Calculated properties

compound & functional & average volume per atom [Å^3/atom] \\
\hline
tetragonal H$_4$NI & DFT (LDA) & 12.2 \\